{"formula": "La2RhN3", "sg": "#71", "xc": "r2SCAN meta-GGA", "electrons per atom (filled shells, N 2p)": 3.9, "band centre from the Fermi level (filled shells, N 2p) [eV]": -2.35}
{"formula": "Y5Ru19P12", "sg": "#189", "xc": "r2SCAN meta-GGA", "remark": "metallic, and in good metals electrons carry most of the heat", "bulk over shear modulus": 2.35, "longitudinal sound speed [km/s]": 6.40, "transverse sound speed [km/s]": 3.33, "mean sound speed [km/s]": 3.73, "Debye temperature [K]": 453, "minimum lattice thermal conductivity [W/(m K)]": 1.2}
{"formula": "VMn3Ga2C2", "sg": "#156", "xc": "r2SCAN meta-GGA", "states at the Fermi level [per eV per atom]": 0.26}
{"formula": "Zn8Al", "sg": "#139", "xc": "r2SCAN meta-GGA", "permittivity at 633 nm (ε1)": -35, "permittivity at 633 nm (ε2)": 4.4}